First-principles data

With r2SCAN meta-GGA, we obtain for an isolated Nb solute atom in C54 TiGe2 (remark: it replaces Ti) a heat of solution ΔH_sol at the solubility limit of -0.11 eV and a solute misfit volume of 1.0 Å³ per solute atom. Calculations on an O-site vacancy in Mg2(BO3)F in No. 62 (on the 4c site with fractional coordinates (0.03, 0.25, 0.86)) with r²SCAN with HSE06 band edges (remark: further charges may be stable) yield an unpaired electron count at charge +2 of 0.00, an unpaired electron count at charge +1 of 1, an unpaired electron count at charge 0 of 0.00, an unpaired electron count at charge -1 of 1 and an unpaired electron count at charge -2 of 0.00. Calculations on C on N's site in SrMgP3O2N5 in P21/c (site 4e at 0.32 0.02 0.7) with DD-RSH-CAM yield a (+1/0) level relative to the valence band maximum of 1.20 eV, a (+1/0) level's depth below the conduction band minimum of 5.74 eV, a (0/-1) level relative to the valence band maximum of 3.04 eV and a (0/-1) level's depth below the conduction band minimum of 3.90 eV. Calculations on the random-alloy phase of Gd1.75Bi0.25Sn2O7 in No. 227 with r2SCAN meta-GGA yield a formation energy per atom of -2.65 eV/atom. With r2SCAN meta-GGA, we obtain for K3Na(SO4)2(0001) in No. 164 (outermost layer half a layer of Na, subsurface K) a surface energy γ of 0.48 J/m². With r²SCAN with HSE06 band edges, we obtain for interstitial C in Al2CS in No. 122 (remark: further charges may be stable) an emission bandwidth at room temperature for hole capture by a center of charge +1 of 0.62 eV. Calculations on a S-site vacancy in CuZn2AlS4 in No. 121 with r²SCAN with HSE06 band edges yield an emission linewidth at room temperature for electron capture by the +2 charge state of 0.59 eV. With HSE06 hybrid DFT, we obtain for F on O's site in Ba3Lu4O9 in R32 (site 18f at 0.01 0.46 0.44) (remark: The perfect crystal gains by a distortion that a defect or a carrier set off in another calculation, so it is probably unstable at 0 K, and these numbers are for the undistorted form) a (+1/0) level relative to the valence band maximum of 4.22 eV and a (+1/0) level's depth below the conduction band minimum of 0.48 eV.